Calculations on substitutional Mo on the Hf site (Mo<sub>Hf</sub>) in baddeleyite-type hafnium oxide (net spin 1 μB at charge +1 and 2 μB at charge 0) with DD-r2SCAN (remark: such values missed their lab check) yield an E<sub>rel</sub> (q = +1, from the q = 0 geometry) of 1.01 eV, a Huang–Rhys factor S for relaxation in charge state +1 from the geometry of charge state 0 of 20, an effective phonon energy at charge +1, +1/0 configuration coordinate of 43 meV, an E<sub>rel</sub> (q = 0, from the q = +1 geometry) of 1.09 eV, a Huang–Rhys factor S for relaxation in charge state 0 from the geometry of charge state +1 of 22 and an effective phonon energy at charge 0, +1/0 configuration coordinate of 43 meV. Calculations on S on O's site next to a vacancy of O in alpha-quartz SiO2 [P3221] (net spin 1 μB at charge -1 and 0 μB at charge -2, in a metastable form at charge -1) with DFT-r2SCAN (remark: the same atoms are lower as another defect; it has rearranged away from the named sites; from an extrapolated curve; such values missed their lab check) yield an E<sub>rel</sub> (q = -2, from the q = -1 geometry) of 2.03 eV. With DFT-HSE06, we obtain for substitutional Ir on the Ga site (Ir<sub>Ga</sub>) in monoclinic IGZO [P2/m, #10] (with its cations ordered, net spin 0 μB at charge +2 and 1 μB at charge +1) (remark: such values missed their lab check) an E<sub>rel</sub> (q = +2, from the q = +1 geometry) of 1.15 eV, a Huang–Rhys factor S for relaxation in charge state +2 from the geometry of charge state +1 of 33, an effective phonon energy at charge +2, +2/+1 configuration coordinate of 30 meV, an E<sub>rel</sub> (q = +1, from the q = +2 geometry) of 1.27 eV, a Huang–Rhys factor S for relaxation in charge state +1 from the geometry of charge state +2 of 35 and an effective phonon energy at charge +1, +2/+1 configuration coordinate of 32 meV. With DFT-r2SCAN, we obtain for substitutional Cr on the Ga site (Cr<sub>Ga</sub>) in β-gallium oxide (on the Ga site with 4 O neighbours at a mean 1.84 Å, net spin 1 μB at charge +2 and 2 μB at charge +1, in a metastable form at charge +1) (remark: such values missed their lab check) an E<sub>rel</sub> (q = +2, from the q = +1 geometry) of 0.94 eV, a Huang–Rhys factor S for relaxation in charge state +2 from the geometry of charge state +1 of 18, an effective phonon energy at charge +2, +2/+1 configuration coordinate of 44 meV, an E<sub>rel</sub> (q = +1, from the q = +2 geometry) of 1.06 eV, a Huang–Rhys factor S for relaxation in charge state +1 from the geometry of charge state +2 of 20 and an effective phonon energy at charge +1, +2/+1 configuration coordinate of 46 meV. With HISS, we obtain for Ir on Al's site in α-Al2O3 [R-3c] (net spin 0 μB at charge 0 and 1 μB at charge -1) (remark: such values missed their lab check) an E<sub>rel</sub> (q = 0, from the q = -1 geometry) of 1.93 eV, a Huang–Rhys factor S for relaxation in charge state 0 from the geometry of charge state -1 of 27, an effective phonon energy at charge 0, 0/-1 configuration coordinate of 66 meV, an E<sub>rel</sub> (q = -1, from the q = 0 geometry) of 1.93 eV, a Huang–Rhys factor S for relaxation in charge state -1 from the geometry of charge state 0 of 30 and an effective phonon energy at charge -1, 0/-1 configuration coordinate of 58 meV. Calculations on an As–C defect pair (As<sub>Si</sub>–C<sub>i</sub>) in diamond cubic silicon [Fd-3m, #227] (net spin 0 μB at charge +1 and 1 μB at charge 0, in a metastable form at charge 0) with DD-r2SCAN (remark: such values missed their lab check) yield an E<sub>rel</sub> (q = +1, from the q = 0 geometry) of 0.15 eV, a Huang–Rhys factor S for relaxation in charge state +1 from the geometry of charge state 0 of 6.2, an effective phonon energy at charge +1, +1/0 configuration coordinate of 24 meV, an E<sub>rel</sub> (q = 0, from the q = +1 geometry) of 0.06 eV, a Huang–Rhys factor S for relaxation in charge state 0 from the geometry of charge state +1 of 3.1 and an effective phonon energy at charge 0, +1/0 configuration coordinate of 20 meV. With HISS, we obtain for substitutional Cd on the Si site (Cd<sub>Si</sub>) in 4H-silicon carbide (on the hexagonal site of Si, net spin 1 μB at charge -1 and 0 μB at charge -2) (remark: such values missed their lab check) an E<sub>rel</sub> (q = -1, from the q = -2 geometry) of 0.37 eV, a Huang–Rhys factor S for relaxation in charge state -1 from the geometry of charge state -2 of 5.9, an effective phonon energy at charge -1, -1/-2 configuration coordinate of 54 meV, an E<sub>rel</sub> (q = -2, from the q = -1 geometry) of 0.41 eV, a Huang–Rhys factor S for relaxation in charge state -2 from the geometry of charge state -1 of 6.1 and an effective phonon energy at charge -2, -1/-2 configuration coordinate of 60 meV. With DFT-r2SCAN, we obtain for Ge on Si's site in beta-Si3N4 [P63/m] (net spin 1 μB at charge -1 and 0 μB at charge -2) (remark: one charge is never the lowest (negative U); it has rearranged away from the named sites; such values missed their lab check) an E<sub>rel</sub> (q = -1, from the q = -2 geometry) of 1.62 eV and an E<sub>rel</sub> (q = -2, from the q = -1 geometry) of 2.71 eV. With DFT-HSE06, we obtain for a N-vacancy complex (N<sub>Ge</sub>–V<sub>Ge</sub>) in diamond-cubic germanium [Fd-3m, #227] (net spin 1 μB at charge -2 and 0 μB at charge -3) (remark: depends on the cell's size; such values missed their lab check) an E<sub>rel</sub> (q = -2, from the q = -3 geometry) of 0.08 eV, a Huang–Rhys factor S for relaxation in charge state -2 from the geometry of charge state -3 of 7.1, an effective phonon energy at charge -2, -2/-3 configuration coordinate of 11 meV, an E<sub>rel</sub> (q = -3, from the q = -2 geometry) of 0.11 eV, a Huang–Rhys factor S for relaxation in charge state -3 from the geometry of charge state -2 of 10 and an effective phonon energy at charge -3, -2/-3 configuration coordinate of 11 meV. Calculations on the Ag interstitial (Ag<sub>i</sub>) in wurtzite gallium nitride (net spin 1 μB at charge +2 and 0 μB at charge +1) with DD-r2SCAN (remark: such values missed their lab check) yield an E<sub>rel</sub> (q = +2, from the q = +1 geometry) of 0.50 eV, a Huang–Rhys factor S for relaxation in charge state +2 from the geometry of charge state +1 of 15, an effective phonon energy at charge +2, +2/+1 configuration coordinate of 26 meV, an E<sub>rel</sub> (q = +1, from the q = +2 geometry) of 0.53 eV, a Huang–Rhys factor S for relaxation in charge state +1 from the geometry of charge state +2 of 16 and an effective phonon energy at charge +1, +2/+1 configuration coordinate of 28 meV.